Calculations on a beryllium-on-copper substitution (4-fold site) in paramelaconite (Cu$_4$O$_3$) (12.5% Be) with DFT-r2SCAN yield a DOS near E$_F$ (about ±0.4 eV) of 0.158 states/eV per atom, a spin polarisation in the vicinity of the Fermi level of -30.42 %, a M$_{tot}$ per cell of 2.94 μ_B and a highest spin moment of any atom of 0.614 μ_B.

Calculations on Au$_3$Cu$_2$ (Fmmm) with DFT-PBEsol yield a DOS near E$_F$ (about ±0.4 eV) of 0.294 states/eV per atom, a Voigt–Reuss–Hill shear modulus of 33.72 GPa, an E$_{VRH}$ of 94.91 GPa, a Hill-averaged Poisson ratio of 0.407, a polycrystalline longitudinal sound velocity of 3.658 km/s and a polycrystalline transverse sound velocity of 1.446 km/s.

With DFT-r2SCAN, we obtain for Li substituting for Mo in alpha-MoB2 (P6/mmm) (1 in 18) a DOS near E$_F$ (about ±0.4 eV) of 0.445 states/eV per atom.

Calculations on Cu$_2$NiSn (P4/nmm) with DFT-PBEsol yield a DOS near E$_F$ (about ±0.4 eV) of 0.446 states/eV per atom.

Calculations on Zn$_2$Mo$_3$O$_8$ (P6$_3$mc) with DFT-r2SCAN (remark: doubtful: this method may have relaxed the cell to another structure than the given one) yield a DOS near E$_F$ (about ±0.4 eV) of 0.054 states/eV per atom.

With DFT-PBEsol, we obtain for CaNi$_8$ (I4/mmm) a DOS near E$_F$ (about ±0.4 eV) of 1.556 states/eV per atom, a spin polarisation in the vicinity of the Fermi level of -54.28 % and a highest spin moment of any atom of 0.535 μ_B.

Calculations on a neutral C-on-N antisite (next to 6 Ta) in TaMoCN (P3m1) (32-atom cell) with DFT-PBEsol yield a DOS near E$_F$ (about ±0.4 eV) of 0.348 states/eV per atom.

Calculations on an iodine-on-selenium substitution in copper selenophosphate (Cu$_3$PSe$_4$) (P$\bar{4}$3m) (1 in 16) with DFT-r2SCAN yield a DOS near E$_F$ (about ±0.4 eV) of 0.372 states/eV per atom.